{"compound": "PtCo3GeSi3", "space_group": "Pm, monoclinic", "system": "under biaxial strain of +1.2% in the (001) plane", "method": "vdW-DF-cx", "remark": "doubtful: it includes the strain energy of another functional's geometry", "energy relative to the unstrained cell [meV/atom]": 4.809}
{"compound": "Ga3Al3As5Sb", "space_group": "P3m1, trigonal", "system": "under biaxial strain of -2% in the (0001) plane", "method": "GFN1-xTB (tight binding)", "energy relative to the unstrained cell [meV/atom]": 7.504, "mean in-plane stress, positive in tension [GPa]": -2.605}
{"compound": "MoSiC2", "space_group": "P3m1, trigonal", "system": "+4.5% equibiaxial strain in (11-20), other strain components zero", "method": "PET-MAD-S 1.6 (machine-learned potential)", "energy relative to the unstrained cell [meV/atom]": 71.09, "mean in-plane stress, positive in tension [GPa]": 20.31}
{"compound": "titanium tin molybdenum sulfide (Ti2SnMoS8)", "space_group": "C2/m, monoclinic", "system": "shear strain of +5.4% between the [010] and [100] directions", "method": "PET-MAD-S 1.6 (machine-learned potential)", "energy relative to the unstrained cell [meV/atom]": 6.704, "shear stress [GPa]": 1.913}
{"compound": "hafnium zirconium oxide (Hf3ZrO8)", "space_group": "P-4m2, tetragonal", "system": "under biaxial strain of -2% in the (001) plane", "method": "PBE", "energy relative to the unstrained cell [meV/atom]": 16.78, "mean in-plane stress, positive in tension [GPa]": -11.91}
{"compound": "BaTiO3", "space_group": "Amm2", "system": "+3% uniaxial strain along [100]", "method": "rigid-ion Morse (force field)", "remark": "doubtful", "energy relative to the unstrained cell [meV/atom]": 4.397, "uniaxial stress, positive in tension [GPa]": 3.554}
{"compound": "InGaPAs", "space_group": "P-4m2", "system": "-1.2% biaxial strain in the (110) plane", "method": "GFN1-xTB (tight binding)", "energy relative to the unstrained cell [meV/atom]": 1.803, "mean in-plane stress, positive in tension [GPa]": -1.026}
{"compound": "L12 ZrIr3", "system": "+1% equibiaxial strain in (001), other strain components zero", "method": "MACE-MPA-0 (machine-learned potential)", "energy relative to the unstrained cell [meV/atom]": 5.960, "mean in-plane stress, positive in tension [GPa]": 5.862}
{"compound": "SnGeO4", "space_group": "Pmn21", "system": "-1.6% biaxial strain in the (001) plane", "method": "PET-OMat-S (machine-learned potential)", "energy relative to the unstrained cell [meV/atom]": 5.483, "mean in-plane stress, positive in tension [GPa]": -4.967}
{"compound": "WMoS2Te2", "space_group": "P3m1, trigonal", "system": "shear strain of +4.5% between the [1-100] and [0001] directions", "method": "PET-OMat-S+D3(BJ) (machine-learned potential)", "energy relative to the unstrained cell [meV/atom]": 2.379, "shear stress [GPa]": 0.774}
{"compound": "MnSiN2", "space_group": "Pna2_1, orthorhombic", "system": "+1% equibiaxial strain in (010), other strain components zero", "method": "PET-OMat-S (machine-learned potential)", "energy relative to the unstrained cell [meV/atom]": 3.099, "mean in-plane stress, positive in tension [GPa]": 4.423}
{"compound": "sodium manganese hydride (NaMnH3)", "space_group": "Pm-3m, cubic", "system": "+1.5% equibiaxial strain in (111), other strain components zero", "method": "PBE", "remark": "not the ground state; doubtful: it includes the strain energy of another functional's geometry", "energy relative to the unstrained cell [meV/atom]": -2.605}
{"compound": "BaAlSiH", "space_group": "P3m1", "system": "+3% biaxial strain in the (10-10) plane", "method": "PET-OMAD-S+D3(BJ) (machine-learned potential)", "energy relative to the unstrained cell [meV/atom]": 10.34, "mean in-plane stress, positive in tension [GPa]": 2.682}
{"compound": "AlZrCN", "space_group": "P4/mmm", "system": "+1.5% biaxial strain in the (001) plane", "method": "PET-OMAD-S (machine-learned potential)", "energy relative to the unstrained cell [meV/atom]": 8.001, "mean in-plane stress, positive in tension [GPa]": 7.350}
{"compound": "HfO2", "space_group": "P42/nmc", "system": "+1.6% biaxial strain in the (001) plane, other dimensions held", "method": "PBEsol", "energy relative to the unstrained cell [meV/atom]": 10.24, "mean in-plane stress, positive in tension [GPa]": 9.650}
{"compound": "Ag2Al2SeS3", "space_group": "C2, monoclinic", "system": "under biaxial strain of -1.5% in the (001) plane", "method": "MACE-MPA-0 (machine-learned potential)", "energy relative to the unstrained cell [meV/atom]": 2.135, "mean in-plane stress, positive in tension [GPa]": -1.010}
{"compound": "Al2AsSb", "space_group": "P3m1, trigonal", "system": "+1% uniaxial strain parallel to [0001]", "method": "PBE", "energy relative to the unstrained cell [meV/atom]": 0.936, "uniaxial stress, positive in tension [GPa]": 1.119}
{"compound": "GeSi3", "space_group": "R3m", "system": "+3% biaxial strain in the (0001) plane", "method": "PBE", "energy relative to the unstrained cell [meV/atom]": 22.04, "mean in-plane stress, positive in tension [GPa]": 5.254}
{"compound": "Zr6FeTe2", "space_group": "P-62m", "system": "+1.5% shear strain between [0001] and [11-20]", "method": "SevenNet-l3i5 (machine-learned potential)", "energy relative to the unstrained cell [meV/atom]": 0.660, "shear stress [GPa]": 0.657}
{"compound": "Ca4GeN4", "space_group": "P21/c", "system": "-1.5% biaxial strain in the (010) plane", "method": "PET-OMat-S (machine-learned potential)", "energy relative to the unstrained cell [meV/atom]": 4.293, "mean in-plane stress, positive in tension [GPa]": -2.976}
{"compound": "Pd3Ni3GeSi2", "space_group": "P-6", "system": "+2.4% biaxial strain in the (0001) plane", "method": "PET-OMat-S (machine-learned potential)", "energy relative to the unstrained cell [meV/atom]": 6.680, "mean in-plane stress, positive in tension [GPa]": 3.290}
{"compound": "barium strontium titanium oxide (BaSrTi2O6)", "space_group": "R3m, rhombohedral", "system": "-2.4% equibiaxial strain in (0001), other strain components zero", "method": "rigid-ion Morse (force field)", "remark": "doubtful", "energy relative to the unstrained cell [meV/atom]": 19.99, "mean in-plane stress, positive in tension [GPa]": -11.36}
{"compound": "Ga5P2As2Sb", "space_group": "I-4m2, tetragonal", "system": "under biaxial strain of +2.4% in the (001) plane", "method": "GFN1-xTB (tight binding)", "energy relative to the unstrained cell [meV/atom]": 7.255, "mean in-plane stress, positive in tension [GPa]": 1.921}
{"compound": "CsLiH4SO5", "space_group": "Cm, monoclinic", "system": "under biaxial strain of -1.5% in the (001) plane", "method": "PBE", "energy relative to the unstrained cell [meV/atom]": 1.249, "mean in-plane stress, positive in tension [GPa]": -0.755}